Simulation summary

[transition-state theory on rev-vdW-DF2//r²SCAN+rVV10] methylated amorphous SiO2 (a model of SiOCH), with 2.8 Si-CH3 and 1.4 OH per nm², reaction O-H* + SiH(NMe2)3 → O-SiH(NMe2)2* + HNMe2 (SiH(NMe2)3 = tris(dimethylamino)silane), 1.45 nm² cell, gas at 10 Pa (remark: this method missed its lab check on sticking probabilities; a higher saddle may lie on the way; one patch of a glass that a learned potential made; the slab may have a lower form): Arrhenius activation energy referenced to the adsorbed state at 250 °C = 0.53 eV, log10(k/s⁻¹) from the adsorbed state at 250 °C = 6.2, log10(k_−1/s⁻¹) for the reverse step at 250 °C = 11.1, log10 of the reactive sticking coefficient at 250 °C = -5.4
[transition-state theory on optB88-vdW//r²SCAN+rVV10] bare TiN(100) surface, reaction [C4H3S]* + Ru(tmm)(CO)3 → [C4H3S]Ru(tmm)(CO)2* + CO (Ru(tmm)(CO)3 = tricarbonyl(trimethylenemethane)ruthenium) at a full inhibitor layer of thiophene (bound by thiophene → C4H3S* + ½ H2; 3.9 per nm²), 1.78 nm² cell, gas at 10 Pa (remark: not checked against measurements; with estimated vibrations): Arrhenius activation energy referenced to the adsorbed state at 250 °C = 1.78 eV, log10(k/s⁻¹) from the adsorbed state at 250 °C = -4.1, log10(k_−1/s⁻¹) for the reverse step at 250 °C = 9.6, log10 of the reactive sticking coefficient at 250 °C = -15.0